Fe₄As₃PSe₄ (P1, no. 1), P1-type order, 40% pairs of dissimilar atoms / PBEsol / energy difference ΔE with respect to the P1 arrangement having 50% dissimilar-atom pairs: -0.709 meV/atom
Sr2Ba2SiGe (Imma) / r²SCAN / mean density of states in a window of roughly ±0.4 eV centred on E_F: 0.296 states/eV per atom
RuCu₂ (P3̄m1, no. 164), in the unit cell of NiCu₂ / r²SCAN / theoretical E_g: 0.00 eV
niobium disilicide (NbSi₂) (Cmcm, no. 63) / r2SCAN+rVV10 / mean density of states in a window of roughly ±0.2 eV centred on E_F: 0.378 states/eV per atom
Ca₂IrNi₃P₄ (P4̄m2, no. 115), 16 GPa / BLYP / mean density of states in a window of roughly ±0.2 eV centred on E_F: 0.477 states/eV per atom
Be₃Hg₃SeTe₅ (P3m1, no. 156), uniaxially strained by +2% along [0001] / r²SCAN / strain energy: 3.082 meV/atom / uniaxial stress (tension positive): 1.835 GPa
Si₃As₄ (P4̄3m, no. 215), uniaxially strained by -4.5% along [111] / BLYP / lowest q = 0 optical phonon frequency ν_opt (minus sign if imaginary): 103.0 1/cm
MnGaB (Cmmm, no. 65) / MACE-MPA-0 (machine-learned potential) / mean atomic volume: 11.0 Å³ per atom
Ag₂Al₃ (I4/mmm, no. 139), in the unit cell of Ru₂Al₃ / HSE06 / mean density of states in a window of roughly ±0.2 eV centred on E_F: 0.378 states/eV per atom
Zr2CrAg (P4/mmm) / HSE06 (remark: doubtful: it includes the strain energy of another functional's geometry) / E_f: 0.28 eV/atom
Zn₂HgSe₃ (P1, no. 1) / HSE06 / theoretical E_g: 0.97 eV
TaMoCo4Al2 (P4/mmm), +0.75% biaxial strain in the (001) plane / MGGAC / magnetic moment per atom: 0.62 μ_B/atom
Cs2NiBrCl5 (I4mm), +1.2% biaxial strain in the (001) plane / MS0 (remark: doubtful) / conduction-band effective mass: 1.34 m_0
Na₂AlNiO₄ (P2/m, no. 10), 4 GPa / r²SCAN (remark: not the ground state) / lattice parameter a: 4.900 Å / b-axis lattice constant: 2.920 Å / cell parameter along the c axis: 5.414 Å / theoretical density: 4.378 g/cm³ / mean distance to the closest neighbouring atom: 1.978 Å / distance from nickel to the closest atom in its first coordination shell: 1.891 Å
SrPd₃Au₂ (P6/mmm, no. 191) / PET-OMat-S (machine-learned potential) / K_0: 99 GPa
ScPdSn (P-62m) / WC / mean density of states in a window of roughly ±0.2 eV centred on E_F: 0.349 states/eV per atom